According to harmonic transition-state theory on RPBE//rev-vdW-DF2, MoOCl4(ads) → MoCl4(ads) + O(ads) on Mo(321) at a B precoverage of 16.2 nm⁻² (1.11 nm² cell) (remark: the search may have missed a lower arrangement of the layer; the barrier may be far too high, as the top wasn't joined to the reactant; no saddle, as the path falls straight to the products; may be too fast, as any rise to the separated fragments isn't counted) has a log10 of the reactive sticking coefficient at 300 °C of 0.0.
At the harmonic transition-state theory on RPBE//rev-vdW-DF2 level, the reaction Rh(MeCp)(chd)* → Rh(cyclo[CH2CHCHCHCHCH])(MeCp)* + H* on Rh(111) precovered with 7.6 CO per nm² (1.57 nm² cell, chd: 1,3-cyclohexadiene) (remark: the barrier may be too high, as the path starts above the reactants' lowest state; any barrier to entering the layer is left out; may be too fast, as any rise to the separated fragments isn't counted) shows a log10(reaction probability per collision from the gas) at 300 °C, site blocking by the layer ignored of -13.6.
According to harmonic transition-state theory on rev-vdW-DF2, the surface reaction (CH3)2NNH2* → CH3N(CH2)NH2* + H* over Ru(0001) in the presence of 2.5 adsorbed acac groups per nm² (1.59 nm² cell, acac: acetylacetonate) (remark: this method missed its lab check on clean surfaces' barriers; any barrier to entering the layer is left out; may be too fast, as any rise to the separated fragments isn't counted) has a log10(reaction probability per collision from the gas) at 300 °C, site blocking by the layer ignored of -0.4.
According to harmonic transition-state theory on optB88-vdW//rev-vdW-DF2, the reaction Ir(MeCp)(cod)* → Ir(cyclo[C(CH2)CHCHCHCH])(cod)* + H* on Ir(111) precovered with 5.0 O per nm² (1.61 nm² cell, cod: 1,5-cyclooctadiene) (remark: the same calculation in rev-vdW-DF2 missed its lab check on clean surfaces' barriers; any barrier to entering the layer is left out; may be too fast, as any rise to the separated fragments isn't counted) has a log10(reaction probability per collision from the gas) at 300 °C, site blocking by the layer ignored of 0.0.